a-InGaZnO4 obtained at a quenching rate of 3 K ps⁻¹, Zn atom (bonded to 4 O; 3.53 Å from the defect) at interstitial H (charge -1; as a hydroxyl; nearest metals Ga at 2.4 Å, In at 2.5 Å, In at 2.8 Å, In at 3.2 Å and Zn at 3.3 Å)
functional: HSE06 on r2SCAN geometries
remark: such values missed their lab check; a learned potential made the glass; it may ionize in a larger cell; metals trap two of the electrons, and in HSE06 such forms are almost never as stable as charge +1; includes a lasting rearrangement of the glass
quadrupole coupling C_Q of ⁶⁷Zn: -19.5 MHz